First-principles data

| Crystal | System | Theory | Remark | Result |
|---|---|---|---|---|
| hydrogenated a-SiCN containing 39 atom % H (Si36N22C28H54 supercell) | reaction Si-H + H2S → Si-SH + H2 of one molecule with one Si-H bond, at one 1.5 Å bond picked for a low product, with the attacked Si bonded to 1 H, 1 N and 2 C, and the leaving H to 1 Si | PBE0-D3(BJ) on r2SCAN+rVV10 geometries | the glass is a bond-switching model | calculated supercell bandgap at the Γ point prior to insertion of the molecule 5.49 eV; calculated band gap E_g of the simulation cell (Γ point, pre-reactive complex) 5.45 eV; calculated zone-centre energy gap of the cell at the reaction's saddle point 4.79 eV; calculated band gap E_g of the simulation cell (Γ point, product) 5.55 eV |
| Ta3N5 (amorphous) | reaction Ta-N + H2O → Ta-OH + H-N of one molecule with one Ta-N bond, for cleavage of one 2.06 Å bond selected for a low transition-state energy, where the attacked Ta has 6 N neighbors and the departing N has 3 Ta neighbors, with angles of 103° and 119° to the bond at that N | PBE0-D3(BJ) on r2SCAN+rVV10 geometries | a learned potential made the glass | calculated supercell bandgap at the Γ point prior to insertion of the molecule 3.05 eV; calculated band gap E_g of the simulation cell (Γ point, pre-reactive complex) 3.01 eV |
| borophosphosilicate glass with three B and two P to 14 Si (modelled as Si28B6P4O75) | reaction B-O + HCl → B-Cl + H-O of one molecule with one B-O bond, at one 1.38 Å bond picked as typical, with the attacked B bonded to 3 O, and the leaving O to 1 B and 1 P at an angle of 142° to the bond | PBE0-D3(BJ) on r2SCAN+rVV10 geometries | the glass is a bond-switching model | calculated supercell bandgap at the Γ point prior to insertion of the molecule 7.81 eV; calculated band gap E_g of the simulation cell (Γ point, pre-reactive complex) 7.81 eV; calculated zone-centre energy gap of the cell at the reaction's saddle point 7.41 eV; calculated band gap E_g of the simulation cell (Γ point, product) 7.70 eV |
| organosilicate glass (SiCOH) in porous form (methyl:Si = 2:3, cell formula Si27C18O45H54) | reaction Si-O + HBr → Si-Br + H-O of one molecule with one Si-O bond, at one Si–O–Si linkage of 133°, 1.64 Å breaking bond selected for a low-energy saddle point, target Si bonded to 3 O and 1 C, leaving O to 2 Si | PBE0-D3(BJ) on r2SCAN+rVV10 geometries | the glass is a bond-switching model | calculated supercell bandgap at the Γ point prior to insertion of the molecule 7.70 eV; calculated band gap E_g of the simulation cell (Γ point, pre-reactive complex) 7.45 eV; calculated zone-centre energy gap of the cell at the reaction's saddle point 6.43 eV; calculated band gap E_g of the simulation cell (Γ point, product) 7.67 eV |
| amorphous SiO2 with one OH group to six Si (modelled as Si36O75H6) | reaction Si-OH + H2O → Si-OH + H2O of one molecule with one Si-OH bond, at one 1.62 Å bond picked as typical, with the attacked Si bonded to 4 O, and the leaving O to 1 H and 1 Si at an angle of 118° to the bond | PBE0-D3(BJ) on r2SCAN+rVV10 geometries | the glass is a bond-switching model | calculated supercell bandgap at the Γ point prior to insertion of the molecule 8.20 eV; calculated band gap E_g of the simulation cell (Γ point, pre-reactive complex) 7.92 eV; calculated band gap E_g of the simulation cell (Γ point, product) 8.19 eV |
| amorphous AlN | reaction Al-N + H2 → Al-H + H-N of one molecule with one Al-N bond, at one 1.9 Å bond picked as typical, with the attacked Al bonded to 4 N, and the leaving N to 4 Al at angles of 112°, 116° and 121° to the bond | PBE0-D3(BJ) on r2SCAN+rVV10 geometries | a learned potential made the glass | calculated supercell bandgap at the Γ point prior to insertion of the molecule 4.45 eV; calculated band gap E_g of the simulation cell (Γ point, pre-reactive complex) 4.60 eV |
| Al2O3 (amorphous) | reaction Al-O + CH3OH → Al-OCH3 + H-O of one molecule with one Al-O bond, for cleavage of one 1.73 Å bond selected for a low transition-state energy, where the attacked Al has 4 O neighbors and the departing O has 3 Al neighbors, with angles of 127° and 134° to the bond at that O | PBE0-D3(BJ) on r2SCAN+rVV10 geometries | a learned potential made the glass; the attacked bond doesn't fully break | calculated zone-centre energy gap of the cell at the reaction's saddle point 6.35 eV; calculated band gap E_g of the simulation cell (Γ point, product) 6.08 eV |
| Al3O3N (amorphous) | reaction Al-O + H2O → Al-OH + H-O of one molecule with one Al-O bond, one representative scissile bond of 1.84 Å making angles of 112° and 141° at O, first shells: 3 O and 1 N around the attacked Al, 3 Al around the leaving O | PBE0-D3(BJ) on r2SCAN+rVV10 geometries | a learned potential made the glass; the molecule falls apart with no barrier | calculated band gap E_g of the simulation cell (Γ point, product) 4.51 eV |
| Si4O5N2 (amorphous) | reaction Si-O + NH3 → Si-NH2 + H-O of one molecule with one Si-O bond, attack at the Si of one SiO3N1 unit, 1.61 Å bond taken as typical, leaving O shared by 2 Si with a bridging angle of 149° | PBE0-D3(BJ) on r2SCAN+rVV10 geometries | a learned potential made the glass | calculated supercell bandgap at the Γ point prior to insertion of the molecule 6.73 eV; calculated band gap E_g of the simulation cell (Γ point, pre-reactive complex) 6.65 eV; calculated zone-centre energy gap of the cell at the reaction's saddle point 6.11 eV; calculated band gap E_g of the simulation cell (Γ point, product) 6.59 eV |
| Zr2Al2O7 (amorphous) | reaction Al-O + HF → Al-F + H-O of one molecule with one Al-O bond, attack on Al with 5 O ligands, at one bond of length 1.84 Å selected for a low TS, leaving O attached to 2 Al and 1 Zr at 99° and 106° relative to the bond | PBE0-D3(BJ) on r2SCAN+rVV10 geometries | a learned potential made the glass | calculated supercell bandgap at the Γ point prior to insertion of the molecule 6.20 eV |
| amorphous La2Si2O7 | reaction La-O + HF → La-F + H-O of one molecule with one La-O bond, at one 2.46 Å bond picked as typical, with the attacked La bonded to 6 O, and the leaving O to 1 Si and 2 La at angles of 120° and 132° to the bond | PBE0-D3(BJ) on r2SCAN+rVV10 geometries | a learned potential made the glass | calculated supercell bandgap at the Γ point prior to insertion of the molecule 6.68 eV |
| amorphous Hf2Si2O5N2 | reaction Si-O + HF → Si-F + H-O of one molecule with one Si-O bond, at one 1.59 Å bond picked as typical, with the attacked Si bonded to 2 O and 2 N, and the leaving O to 1 Si and 1 Hf at an angle of 171° to the bond | PBE0-D3(BJ) on r2SCAN+rVV10 geometries | a learned potential made the glass | calculated supercell bandgap at the Γ point prior to insertion of the molecule 4.85 eV; calculated band gap E_g of the simulation cell (Γ point, pre-reactive complex) 4.83 eV |